Relaxed structures from a DFT study of these cases:
- MoCl5 adsorbed on a full inhibitor layer of CF3C2H4SH (bound by CF3C2H4SH → C3H4SF3* + ½ H2; 5.6 per nm²) on bare TiN(100)
- the reaction [C3H4F3S]* + MoCl5 → Cl* + [C3H4F3S]MoCl4 at a full inhibitor layer of CF3C2H4SH (bound by CF3C2H4SH → C3H4SF3* + ½ H2; 5.6 per nm²) on bare TiN(100)
- the reaction MoCl5 → MoCl4* + Cl* at a full inhibitor layer of CF3C2H4SH (bound by CF3C2H4SH → C3H4SF3* + ½ H2; 5.6 per nm²) on bare TiN(100)
- MoCl5 adsorbed on a full inhibitor layer of CF3C2H4SH (bound by CF3C2H4SH → C3H4SF3* + ½ H2; 5.6 per nm²), less one molecule per cell, on bare TiN(100)
- the reaction MoCl5 → MoCl4* + Cl* at a full inhibitor layer of CF3C2H4SH (bound by CF3C2H4SH → C3H4SF3* + ½ H2; 5.6 per nm²), less one molecule per cell, on bare TiN(100)
- the reaction [C3H4F3S]* + MoCl5 → Cl* + [C3H4F3S]MoCl4 at a full inhibitor layer of CF3C2H4SH (bound by CF3C2H4SH → C3H4SF3* + ½ H2; 5.6 per nm²), less one molecule per cell, on bare TiN(100)

They can include metastable forms and reference structures, such as a clean host or a free molecule. Learned potentials proposed many of the starting structures, and made any amorphous part.

A slab (C30Cl5F30H40MoN80S10Ti80, net moment 1.1 μB), relaxed in r2SCAN+rVV10 with the first 80 atoms held:
276
Lattice="13.3585 0 0 0 13.3585 0 0 0 32.5" pbc="T T F"
N 0 0 6
N 6.679 0 6
Ti 4.676 0.668 6
Ti 11.355 0.668 6
N 2.672 1.336 6
N 9.351 1.336 6
Ti 0.668 2.004 6
Ti 7.347 2.004 6
N 5.343 2.672 6
N 12.023 2.672 6
Ti 3.34 3.34 6
Ti 10.019 3.34 6
N 1.336 4.008 6
N 8.015 4.008 6
Ti 6.011 4.676 6
Ti 12.691 4.676 6
N 4.008 5.343 6
N 10.687 5.343 6
Ti 2.004 6.011 6
Ti 8.683 6.011 6
N 0 6.679 6
N 6.679 6.679 6
Ti 4.676 7.347 6
Ti 11.355 7.347 6
N 2.672 8.015 6
N 9.351 8.015 6
Ti 0.668 8.683 6
Ti 7.347 8.683 6
N 5.343 9.351 6
N 12.023 9.351 6
Ti 3.34 10.019 6
Ti 10.019 10.019 6
N 1.336 10.687 6
N 8.015 10.687 6
Ti 6.011 11.355 6
Ti 12.691 11.355 6
N 4.008 12.023 6
N 10.687 12.023 6
Ti 2.004 12.691 6
Ti 8.683 12.691 6
Ti 0 0 8.112
Ti 6.679 0 8.112
N 4.676 0.668 8.112
N 11.355 0.668 8.112
Ti 2.672 1.336 8.112
Ti 9.351 1.336 8.112
N 0.668 2.004 8.112
N 7.347 2.004 8.112
Ti 5.343 2.672 8.112
Ti 12.023 2.672 8.112
N 3.34 3.34 8.112
N 10.019 3.34 8.112
Ti 1.336 4.008 8.112
Ti 8.015 4.008 8.112
N 6.011 4.676 8.112
N 12.691 4.676 8.112
Ti 4.008 5.343 8.112
Ti 10.687 5.343 8.112
N 2.004 6.011 8.112
N 8.683 6.011 8.112
Ti 0 6.679 8.112
Ti 6.679 6.679 8.112
N 4.676 7.347 8.112
N 11.355 7.347 8.112
Ti 2.672 8.015 8.112
Ti 9.351 8.015 8.112
N 0.668 8.683 8.112
N 7.347 8.683 8.112
Ti 5.343 9.351 8.112
Ti 12.023 9.351 8.112
N 3.34 10.019 8.112
N 10.019 10.019 8.112
Ti 1.336 10.687 8.112
Ti 8.015 10.687 8.112
N 6.011 11.355 8.112
N 12.691 11.355 8.112
Ti 4.008 12.023 8.112
Ti 10.687 12.023 8.112
N 2.004 12.691 8.112
N 8.683 12.691 8.112
Ti 4.669 0.681 10.236
Ti 11.36 0.656 10.224
Ti 0.661 2.017 10.236
Ti 7.353 1.992 10.224
Ti 3.346 3.327 10.222
Ti 10.012 3.353 10.236
Ti 6.006 4.689 10.235
Ti 12.696 4.664 10.223
Ti 1.997 6.026 10.236
Ti 8.689 6 10.223
Ti 4.681 7.337 10.222
Ti 11.348 7.361 10.236
Ti 0.674 8.672 10.224
Ti 7.341 8.697 10.236
Ti 3.333 10.033 10.236
Ti 10.025 10.008 10.223
Ti 6.017 11.344 10.223
Ti 12.684 11.368 10.236
Ti 2.009 12.679 10.224
Ti 8.677 12.704 10.236
N 0.009 0.006 10.269
N 2.662 1.332 10.266
N 9.36 1.342 10.269
N 5.353 2.678 10.268
N 12.013 2.668 10.266
N 1.345 4.014 10.268
N 8.006 4.004 10.266
N 3.998 5.34 10.265
N 10.695 5.35 10.269
N 6.688 6.686 10.268
N 13.349 6.676 10.266
N 2.68 8.022 10.269
N 9.341 8.012 10.266
N 5.334 9.348 10.266
N 12.032 9.358 10.269
N 1.326 10.684 10.267
N 8.024 10.693 10.269
N 4.016 12.029 10.269
N 10.677 12.019 10.267
N 6.67 13.355 10.266
N 11.384 0.608 12.256
N 4.64 0.734 12.294
N 7.377 1.945 12.258
N 0.632 2.071 12.293
N 3.37 3.278 12.252
N 9.983 3.406 12.294
N 12.72 4.616 12.257
N 5.975 4.742 12.292
N 8.712 5.952 12.255
N 1.968 6.079 12.292
N 4.705 7.288 12.256
N 11.319 7.414 12.293
N 0.697 8.624 12.257
N 7.312 8.749 12.294
N 10.048 9.959 12.256
N 3.304 10.086 12.294
N 6.041 11.295 12.257
N 12.655 11.421 12.295
N 2.033 12.632 12.258
N 8.648 12.756 12.295
Ti 0.025 0.01 12.374
Ti 2.65 1.322 12.376
Ti 9.376 1.345 12.374
Ti 5.368 2.68 12.373
Ti 12.002 2.659 12.375
Ti 1.361 4.017 12.37
Ti 7.993 3.995 12.376
Ti 3.988 5.331 12.371
Ti 10.711 5.352 12.374
Ti 6.704 6.689 12.372
Ti 13.337 6.666 12.376
Ti 2.698 8.025 12.372
Ti 9.33 8.002 12.376
Ti 5.324 9.339 12.376
Ti 12.048 9.361 12.374
Ti 1.315 10.674 12.377
Ti 8.04 10.696 12.374
Ti 4.033 12.032 12.373
Ti 10.666 12.009 12.377
Ti 6.659 13.346 12.377
S 1.487 0.45 14.515
S 10.839 1.778 14.51
S 6.825 3.12 14.512
S 2.834 4.451 14.496
S 12.166 5.789 14.511
S 8.169 7.117 14.51
S 4.174 8.463 14.51
S 0.16 9.797 14.515
S 9.509 11.124 14.513
S 5.501 12.47 14.512
H 1.528 6.377 15.125
H 4.179 1.02 15.169
H 0.168 2.363 15.169
H 9.518 3.688 15.163
H 5.5 5.029 15.164
H 10.827 7.686 15.165
H 6.863 9.031 15.182
H 2.86 10.374 15.174
H 12.201 11.709 15.176
H 8.193 13.034 15.177
C 2.234 5.723 15.645
C 4.901 0.375 15.678
C 0.891 1.719 15.678
C 10.235 3.04 15.673
C 6.219 4.383 15.675
C 11.558 7.051 15.673
C 7.581 8.377 15.685
C 3.583 9.728 15.678
C 12.924 11.063 15.681
C 8.914 12.386 15.682
H 3.093 6.318 15.946
H 5.757 0.979 15.964
H 1.749 2.323 15.959
H 11.092 3.642 15.966
H 7.075 4.987 15.964
H 12.409 7.666 15.951
H 8.444 8.972 15.972
H 4.442 10.33 15.961
H 0.423 11.666 15.965
H 9.773 12.986 15.969
H 8.672 1.852 16.549
H 0.652 4.552 16.504
H 12.694 0.538 16.577
H 4.657 3.2 16.557
H 10.008 5.868 16.577
H 6.021 7.193 16.569
H 2.03 8.54 16.564
H 11.368 9.879 16.574
H 7.357 11.197 16.567
H 3.343 12.547 16.563
C 1.569 5.041 16.829
C 0.256 1.035 16.881
C 9.59 2.348 16.864
C 5.576 3.694 16.87
C 10.933 6.36 16.876
C 6.941 7.686 16.88
C 2.948 9.036 16.875
C 12.289 10.373 16.88
C 8.276 11.694 16.878
C 4.262 13.042 16.874
H 0.919 0.284 17.315
H 10.25 1.596 17.3
H 6.235 2.939 17.302
H 2.217 4.286 17.279
H 11.597 5.603 17.299
H 7.601 6.93 17.311
H 3.611 8.284 17.307
H 12.951 9.618 17.309
H 8.938 10.942 17.311
H 4.924 12.29 17.306
F 0.572 7.101 17.426
F 7.235 0.363 17.503
F 3.225 1.712 17.501
F 12.577 3.066 17.504
F 8.552 4.378 17.488
F 4.551 5.729 17.501
F 9.931 8.401 17.521
F 5.912 9.718 17.509
F 1.906 11.061 17.504
F 11.256 12.402 17.514
C 1.192 5.996 17.93
C 3.892 0.629 17.988
C 13.249 1.987 17.994
C 9.217 3.294 17.977
C 5.207 4.637 17.987
C 10.583 7.303 17.999
C 6.574 8.631 17.996
C 2.575 9.979 17.99
C 11.926 11.318 17.998
C 7.904 12.64 17.992
F 10.275 3.773 18.642
F 2.24 6.439 18.631
F 4.951 1.108 18.654
F 0.949 2.47 18.653
F 6.267 5.105 18.659
F 11.652 7.761 18.664
F 7.634 9.104 18.663
F 3.63 10.459 18.66
F 12.988 11.797 18.658
F 8.962 13.121 18.658
F 0.328 5.433 18.785
F 3.082 0.046 18.88
F 12.442 1.404 18.89
F 8.405 2.713 18.869
F 4.388 4.058 18.872
F 9.769 6.727 18.892
F 5.76 8.05 18.886
F 1.763 9.393 18.881
F 11.12 10.734 18.894
F 7.094 12.057 18.885
Cl 12.145 4.07 21.178
Cl 0.559 7.535 21.33
Cl 1.907 4.651 21.577
Mo 13.297 5.62 22.317
Cl 11.297 6.625 22.886
Cl 0.431 5.195 24.438

A slab (C30Cl5F30H40MoN80S10Ti80, net moment 1 μB), relaxed in r2SCAN+rVV10 with the first 80 atoms held:
276
Lattice="13.3585 0 0 0 13.3585 0 0 0 32.5" pbc="T T F"
N 0 0 6
N 6.679 0 6
Ti 4.676 0.668 6
Ti 11.355 0.668 6
N 2.672 1.336 6
N 9.351 1.336 6
Ti 0.668 2.004 6
Ti 7.347 2.004 6
N 5.343 2.672 6
N 12.023 2.672 6
Ti 3.34 3.34 6
Ti 10.019 3.34 6
N 1.336 4.008 6
N 8.015 4.008 6
Ti 6.011 4.676 6
Ti 12.691 4.676 6
N 4.008 5.343 6
N 10.687 5.343 6
Ti 2.004 6.011 6
Ti 8.683 6.011 6
N 0 6.679 6
N 6.679 6.679 6
Ti 4.676 7.347 6
Ti 11.355 7.347 6
N 2.672 8.015 6
N 9.351 8.015 6
Ti 0.668 8.683 6
Ti 7.347 8.683 6
N 5.343 9.351 6
N 12.023 9.351 6
Ti 3.34 10.019 6
Ti 10.019 10.019 6
N 1.336 10.687 6
N 8.015 10.687 6
Ti 6.011 11.355 6
Ti 12.691 11.355 6
N 4.008 12.023 6
N 10.687 12.023 6
Ti 2.004 12.691 6
Ti 8.683 12.691 6
Ti 0 0 8.112
Ti 6.679 0 8.112
N 4.676 0.668 8.112
N 11.355 0.668 8.112
Ti 2.672 1.336 8.112
Ti 9.351 1.336 8.112
N 0.668 2.004 8.112
N 7.347 2.004 8.112
Ti 5.343 2.672 8.112
Ti 12.023 2.672 8.112
N 3.34 3.34 8.112
N 10.019 3.34 8.112
Ti 1.336 4.008 8.112
Ti 8.015 4.008 8.112
N 6.011 4.676 8.112
N 12.691 4.676 8.112
Ti 4.008 5.343 8.112
Ti 10.687 5.343 8.112
N 2.004 6.011 8.112
N 8.683 6.011 8.112
Ti 0 6.679 8.112
Ti 6.679 6.679 8.112
N 4.676 7.347 8.112
N 11.355 7.347 8.112
Ti 2.672 8.015 8.112
Ti 9.351 8.015 8.112
N 0.668 8.683 8.112
N 7.347 8.683 8.112
Ti 5.343 9.351 8.112
Ti 12.023 9.351 8.112
N 3.34 10.019 8.112
N 10.019 10.019 8.112
Ti 1.336 10.687 8.112
Ti 8.015 10.687 8.112
N 6.011 11.355 8.112
N 12.691 11.355 8.112
Ti 4.008 12.023 8.112
Ti 10.687 12.023 8.112
N 2.004 12.691 8.112
N 8.683 12.691 8.112
Ti 4.669 0.681 10.235
Ti 11.36 0.657 10.223
Ti 0.661 2.017 10.235
Ti 7.353 1.993 10.223
Ti 3.346 3.328 10.223
Ti 10.012 3.353 10.236
Ti 6.005 4.689 10.235
Ti 12.696 4.664 10.223
Ti 1.997 6.025 10.235
Ti 8.689 6 10.223
Ti 4.681 7.336 10.223
Ti 11.348 7.361 10.236
Ti 0.673 8.672 10.223
Ti 7.341 8.697 10.235
Ti 3.333 10.033 10.235
Ti 10.025 10.008 10.223
Ti 6.017 11.344 10.223
Ti 12.684 11.368 10.235
Ti 2.01 12.679 10.223
Ti 8.677 12.704 10.236
N 0.009 0.006 10.269
N 2.662 1.332 10.266
N 9.36 1.342 10.269
N 5.352 2.678 10.269
N 12.013 2.669 10.266
N 1.345 4.014 10.269
N 8.006 4.004 10.266
N 3.998 5.34 10.266
N 10.695 5.35 10.269
N 6.688 6.686 10.269
N 13.349 6.676 10.266
N 2.68 8.022 10.269
N 9.341 8.012 10.266
N 5.334 9.348 10.266
N 12.031 9.357 10.269
N 1.326 10.684 10.266
N 8.024 10.693 10.269
N 4.016 12.029 10.269
N 10.677 12.02 10.266
N 6.67 13.355 10.266
N 11.384 0.609 12.257
N 4.64 0.734 12.294
N 7.376 1.945 12.257
N 0.633 2.07 12.293
N 3.369 3.28 12.255
N 9.984 3.406 12.294
N 12.72 4.616 12.257
N 5.976 4.742 12.293
N 8.712 5.952 12.257
N 1.968 6.078 12.293
N 4.704 7.288 12.257
N 11.319 7.414 12.293
N 0.697 8.624 12.257
N 7.311 8.75 12.293
N 10.048 9.96 12.257
N 3.304 10.085 12.293
N 6.04 11.296 12.257
N 12.655 11.421 12.294
N 2.033 12.631 12.256
N 8.648 12.757 12.294
Ti 0.025 0.01 12.373
Ti 2.651 1.323 12.375
Ti 9.376 1.346 12.374
Ti 5.369 2.681 12.373
Ti 12.002 2.659 12.375
Ti 1.361 4.017 12.372
Ti 7.994 3.995 12.375
Ti 3.987 5.331 12.373
Ti 10.712 5.353 12.373
Ti 6.704 6.689 12.373
Ti 13.337 6.667 12.375
Ti 2.696 8.025 12.373
Ti 9.329 8.002 12.375
Ti 5.322 9.338 12.375
Ti 12.048 9.361 12.373
Ti 1.315 10.674 12.375
Ti 8.04 10.697 12.373
Ti 4.033 12.032 12.373
Ti 10.666 12.01 12.375
Ti 6.658 13.346 12.375
S 1.493 0.445 14.51
S 10.843 1.781 14.513
S 6.834 3.116 14.513
S 2.83 4.451 14.506
S 12.174 5.789 14.512
S 8.162 7.124 14.51
S 4.158 8.457 14.511
S 0.156 9.796 14.513
S 9.508 11.131 14.512
S 5.499 12.464 14.512
H 4.182 1.016 15.173
H 0.178 2.357 15.168
H 9.525 3.69 15.176
H 5.517 5.026 15.174
H 1.512 6.364 15.159
H 10.853 7.701 15.156
H 6.833 9.029 15.163
H 2.839 10.366 15.173
H 12.2 11.709 15.173
H 8.191 13.042 15.174
C 4.903 0.368 15.68
C 0.897 1.709 15.676
C 10.248 3.044 15.682
C 6.237 4.379 15.68
C 2.231 5.716 15.668
C 11.57 7.056 15.671
C 7.558 8.389 15.672
C 3.56 9.719 15.679
C 12.922 11.062 15.68
C 8.912 12.394 15.68
H 5.761 0.97 15.967
H 1.756 2.31 15.963
H 11.106 3.647 15.966
H 7.095 4.981 15.967
H 3.088 6.316 15.96
H 12.425 7.66 15.96
H 8.412 8.996 15.956
H 4.418 10.321 15.966
H 0.422 11.663 15.963
H 9.77 12.996 15.967
H 0.668 4.529 16.546
H 12.693 0.53 16.563
H 8.694 1.857 16.572
H 4.679 3.192 16.565
H 10.003 5.877 16.55
H 6.002 7.204 16.563
H 2.003 8.532 16.565
H 11.364 9.879 16.567
H 7.353 11.21 16.566
H 3.344 12.542 16.565
C 0.258 1.02 16.872
C 9.613 2.354 16.88
C 5.599 3.687 16.876
C 1.587 5.023 16.86
C 10.921 6.372 16.866
C 6.923 7.698 16.871
C 2.923 9.027 16.876
C 12.284 10.372 16.877
C 8.273 11.703 16.876
C 4.264 13.035 16.876
H 0.917 0.263 17.301
H 10.277 1.602 17.312
H 6.26 2.934 17.308
H 2.247 4.27 17.295
H 11.577 5.62 17.309
H 7.585 6.943 17.299
H 3.585 8.273 17.307
H 12.944 9.617 17.309
H 8.934 10.948 17.307
H 4.924 12.281 17.308
F 7.244 0.376 17.507
F 3.239 1.711 17.502
F 12.586 3.05 17.51
F 8.575 4.382 17.507
F 4.563 5.716 17.507
F 0.531 7.04 17.499
F 9.908 8.422 17.467
F 5.902 9.732 17.506
F 1.898 11.061 17.506
F 11.254 12.404 17.508
C 3.897 0.623 17.99
C 13.258 1.965 17.99
C 9.245 3.3 17.994
C 5.229 4.631 17.992
C 1.218 5.968 17.972
C 10.547 7.328 17.97
C 6.561 8.642 17.988
C 2.555 9.971 17.992
C 11.918 11.317 17.993
C 7.907 12.648 17.992
F 0.965 2.443 18.643
F 2.272 6.454 18.632
F 4.955 1.094 18.662
F 10.302 3.781 18.659
F 6.287 5.108 18.661
F 11.6 7.789 18.655
F 7.623 9.11 18.656
F 3.614 10.44 18.664
F 12.976 11.791 18.661
F 8.966 13.121 18.661
F 9.705 6.764 18.846
F 3.079 0.045 18.879
F 12.456 1.382 18.889
F 8.435 2.717 18.888
F 4.417 4.047 18.883
F 0.413 5.365 18.87
F 5.746 8.062 18.879
F 1.737 9.391 18.879
F 11.105 10.736 18.884
F 7.093 12.067 18.883
Cl 11.553 5.608 21.258
Cl 2.422 4.896 21.511
Cl 0.671 7.473 21.479
Cl 13.275 3.082 21.752
Mo 0.273 5.312 22.133
Cl 0.167 5.466 24.312

A slab (C30F30H40N80S10Ti80), relaxed in r2SCAN+rVV10 with the first 80 atoms held:
270
Lattice="13.3585 0 0 0 13.3585 0 0 0 27.5" pbc="T T F"
N 0 0 6
N 6.679 0 6
Ti 4.676 0.668 6
Ti 11.355 0.668 6
N 2.672 1.336 6
N 9.351 1.336 6
Ti 0.668 2.004 6
Ti 7.347 2.004 6
N 5.343 2.672 6
N 12.023 2.672 6
Ti 3.34 3.34 6
Ti 10.019 3.34 6
N 1.336 4.008 6
N 8.015 4.008 6
Ti 6.011 4.676 6
Ti 12.691 4.676 6
N 4.008 5.343 6
N 10.687 5.343 6
Ti 2.004 6.011 6
Ti 8.683 6.011 6
N 0 6.679 6
N 6.679 6.679 6
Ti 4.676 7.347 6
Ti 11.355 7.347 6
N 2.672 8.015 6
N 9.351 8.015 6
Ti 0.668 8.683 6
Ti 7.347 8.683 6
N 5.343 9.351 6
N 12.023 9.351 6
Ti 3.34 10.019 6
Ti 10.019 10.019 6
N 1.336 10.687 6
N 8.015 10.687 6
Ti 6.011 11.355 6
Ti 12.691 11.355 6
N 4.008 12.023 6
N 10.687 12.023 6
Ti 2.004 12.691 6
Ti 8.683 12.691 6
Ti 0 0 8.112
Ti 6.679 0 8.112
N 4.676 0.668 8.112
N 11.355 0.668 8.112
Ti 2.672 1.336 8.112
Ti 9.351 1.336 8.112
N 0.668 2.004 8.112
N 7.347 2.004 8.112
Ti 5.343 2.672 8.112
Ti 12.023 2.672 8.112
N 3.34 3.34 8.112
N 10.019 3.34 8.112
Ti 1.336 4.008 8.112
Ti 8.015 4.008 8.112
N 6.011 4.676 8.112
N 12.691 4.676 8.112
Ti 4.008 5.343 8.112
Ti 10.687 5.343 8.112
N 2.004 6.011 8.112
N 8.683 6.011 8.112
Ti 0 6.679 8.112
Ti 6.679 6.679 8.112
N 4.676 7.347 8.112
N 11.355 7.347 8.112
Ti 2.672 8.015 8.112
Ti 9.351 8.015 8.112
N 0.668 8.683 8.112
N 7.347 8.683 8.112
Ti 5.343 9.351 8.112
Ti 12.023 9.351 8.112
N 3.34 10.019 8.112
N 10.019 10.019 8.112
Ti 1.336 10.687 8.112
Ti 8.015 10.687 8.112
N 6.011 11.355 8.112
N 12.691 11.355 8.112
Ti 4.008 12.023 8.112
Ti 10.687 12.023 8.112
N 2.004 12.691 8.112
N 8.683 12.691 8.112
Ti 4.669 0.682 10.236
Ti 11.361 0.657 10.223
Ti 0.662 2.018 10.236
Ti 7.353 1.993 10.223
Ti 3.345 3.329 10.223
Ti 10.013 3.353 10.236
Ti 6.005 4.689 10.236
Ti 12.696 4.664 10.224
Ti 1.998 6.025 10.236
Ti 8.689 6 10.224
Ti 4.681 7.336 10.224
Ti 11.348 7.361 10.236
Ti 0.674 8.672 10.223
Ti 7.341 8.697 10.236
Ti 3.333 10.033 10.236
Ti 10.025 10.008 10.223
Ti 6.017 11.344 10.223
Ti 12.684 11.369 10.236
Ti 2.01 12.68 10.223
Ti 8.677 12.704 10.236
N 0.009 0.007 10.269
N 2.662 1.333 10.266
N 9.36 1.342 10.269
N 5.352 2.678 10.268
N 12.013 2.668 10.266
N 1.345 4.014 10.269
N 8.006 4.004 10.266
N 3.998 5.34 10.266
N 10.696 5.35 10.269
N 6.688 6.686 10.269
N 13.349 6.676 10.266
N 2.681 8.022 10.268
N 9.341 8.012 10.266
N 5.334 9.348 10.265
N 12.032 9.358 10.269
N 1.326 10.684 10.266
N 8.024 10.693 10.269
N 4.017 12.029 10.268
N 10.677 12.019 10.266
N 6.67 13.355 10.266
N 11.384 0.609 12.257
N 4.641 0.734 12.294
N 7.377 1.945 12.257
N 0.633 2.069 12.294
N 3.369 3.281 12.257
N 9.984 3.405 12.294
N 12.72 4.616 12.257
N 5.976 4.741 12.294
N 8.712 5.952 12.257
N 1.969 6.077 12.294
N 4.705 7.288 12.257
N 11.32 7.413 12.294
N 0.697 8.624 12.257
N 7.312 8.749 12.293
N 10.048 9.96 12.257
N 3.305 10.085 12.293
N 6.041 11.296 12.257
N 12.656 11.42 12.294
N 2.033 12.631 12.257
N 8.648 12.756 12.294
Ti 0.026 0.009 12.372
Ti 2.651 1.323 12.374
Ti 9.377 1.345 12.372
Ti 5.369 2.681 12.372
Ti 12.002 2.658 12.374
Ti 1.362 4.017 12.372
Ti 7.994 3.994 12.373
Ti 3.987 5.33 12.374
Ti 10.713 5.353 12.372
Ti 6.705 6.689 12.372
Ti 13.337 6.666 12.374
Ti 2.697 8.025 12.372
Ti 9.33 8.002 12.373
Ti 5.322 9.338 12.373
Ti 12.048 9.361 12.372
Ti 1.315 10.674 12.373
Ti 8.041 10.696 12.372
Ti 4.033 12.032 12.372
Ti 10.666 12.009 12.373
Ti 6.658 13.345 12.374
S 1.492 0.444 14.513
S 10.842 1.78 14.513
S 6.835 3.116 14.513
S 2.828 4.453 14.513
S 12.178 5.788 14.513
S 8.169 7.124 14.512
S 4.162 8.461 14.512
S 0.155 9.796 14.512
S 9.505 11.131 14.513
S 5.499 12.467 14.513
H 4.181 1.02 15.169
H 0.173 2.356 15.167
H 9.52 3.69 15.169
H 5.516 5.028 15.171
H 1.51 6.365 15.169
H 10.859 7.7 15.167
H 6.849 9.035 15.167
H 2.841 10.371 15.166
H 12.192 11.706 15.166
H 8.184 13.041 15.17
C 4.901 0.373 15.678
C 0.893 1.71 15.676
C 10.242 3.045 15.678
C 6.237 4.38 15.678
C 2.23 5.718 15.677
C 11.578 7.053 15.677
C 7.569 8.389 15.676
C 3.562 9.726 15.675
C 12.914 11.061 15.675
C 8.906 12.396 15.678
H 5.759 0.975 15.966
H 1.75 2.313 15.963
H 11.098 3.649 15.964
H 7.094 4.983 15.966
H 3.087 6.32 15.965
H 12.435 7.656 15.965
H 8.426 8.992 15.964
H 4.418 10.329 15.963
H 0.411 11.666 15.962
H 9.762 13 15.964
H 12.691 0.528 16.559
H 8.682 1.862 16.563
H 4.676 3.197 16.561
H 0.668 4.535 16.56
H 10.016 5.872 16.559
H 6.008 7.206 16.558
H 2.001 8.543 16.558
H 11.353 9.879 16.56
H 7.347 11.212 16.563
H 3.34 12.549 16.56
C 0.252 1.021 16.872
C 9.603 2.355 16.874
C 5.596 3.69 16.873
C 1.588 5.028 16.872
C 10.936 6.364 16.872
C 6.928 7.699 16.871
C 2.921 9.036 16.871
C 12.273 10.372 16.871
C 8.267 11.705 16.874
C 4.26 13.042 16.873
H 0.912 0.266 17.304
H 10.263 1.599 17.304
H 6.256 2.934 17.304
H 2.247 4.272 17.304
H 11.595 5.608 17.303
H 7.587 6.943 17.302
H 3.581 8.28 17.302
H 12.933 9.617 17.303
H 8.928 10.95 17.304
H 4.919 12.286 17.304
F 7.239 0.378 17.509
F 3.232 1.715 17.505
F 12.584 3.054 17.501
F 8.576 4.386 17.508
F 4.567 5.72 17.507
F 0.559 7.059 17.505
F 9.909 8.397 17.503
F 5.901 9.732 17.503
F 1.894 11.069 17.501
F 11.248 12.406 17.501
C 3.892 0.627 17.989
C 13.243 1.966 17.986
C 9.237 3.298 17.99
C 5.23 4.633 17.99
C 1.221 5.972 17.988
C 10.569 7.308 17.987
C 6.56 8.643 17.987
C 2.554 9.98 17.986
C 11.906 11.317 17.986
C 7.901 12.649 17.991
F 4.951 1.098 18.66
F 0.943 2.437 18.658
F 10.297 3.769 18.66
F 6.289 5.106 18.659
F 2.28 6.444 18.658
F 11.629 7.779 18.658
F 7.62 9.113 18.658
F 3.613 10.451 18.657
F 12.965 11.788 18.658
F 8.961 13.12 18.66
F 3.076 0.045 18.879
F 12.426 1.386 18.876
F 8.423 2.717 18.882
F 4.416 4.051 18.881
F 0.406 5.39 18.879
F 9.753 6.728 18.877
F 5.744 8.062 18.876
F 1.737 9.4 18.876
F 11.089 10.738 18.876
F 7.087 12.066 18.882
